Compound, System, Method, Remark, Result
isolated neutral Mg–Tl atom pair, "lowest electronic state found, spin-unrestricted", scalar-relativistic r2SCAN, -, net number of unpaired spins (0.6 Å apart) 1; net number of unpaired spins (0.7 Å apart) 1; net number of unpaired spins (0.8 Å apart) 1; net number of unpaired spins (0.9 Å apart) 3; net number of unpaired spins (1 Å apart) 3; net number of unpaired spins (1.1 Å apart) 3
wurtzite AlN with Lu on 8.33% of the cation sites, "(0001) film at -2% biaxial strain, one quasi-random Al44Lu4N48 cell, single domain", r2SCAN+rVV10, this method missed its lab check, "piezoelectric constant d33,f of a clamped film (along its normal) 3.36 pm/V"
amorphous Ga-Zn oxide (Ga:Zn = 1:1), "16 O atoms (those within 4 Å of the defect) at an O vacancy holding one H (charge -1; as H on metal; the missing O was bonded to 1 Ga and 3 Zn; nearest metals Ga at 1.5 Å, Zn at 1.7 Å, Zn at 1.8 Å, Zn at 2.0 Å and Ga at 3.3 Å)", DFT (r2SCAN), "not checked against measurements; a learned potential made the glass; metals trap two of the electrons, and in HSE06 such forms are almost never as stable as charge +1; without the cell's charged background, about 0.2 eV higher per unit of positive charge", mean initial-state O 1s binding-energy shift (relative to the same atoms without the defect) -0.01 eV
Zr(NEtMe)4 adsorbed on bare Ru(0001), "coverage 0.63 per nm², intact", vdW-DF2, the same calculation in r2SCAN+rVV10 missed its lab check, adsorption energy (negative if bound) -1.76 eV